First-principles data

Within scalar-relativistic CCSD(T), an isolated pair of neutral Zn and As atoms (lowest electronic state found, relative to the separate atoms) (remark: not checked against measurements) is found to have an interatomic potential at 1.8 Å of 2.481 eV, an interatomic potential at 2 Å of 0.837 eV, an interatomic potential at 2.2 Å of 0.275 eV and an interatomic potential at 2.4 Å of -0.029 eV.
an isolated Sr⁰–I⁰ atom pair (lowest-energy electronic solution found, vs. two non-interacting atoms) was studied in scalar-relativistic CCSD(T) (remark: not checked against measurements), where its interatomic potential at 0.9 Å equals 393.9 eV, its interatomic potential at 1 Å equals 263.3 eV, its interatomic potential at 1.1 Å equals 181.8 eV, its interatomic potential at 1.2 Å equals 127.3 eV, its interatomic potential at 1.3 Å equals 89.96 eV and its interatomic potential at 1.4 Å equals 64.13 eV.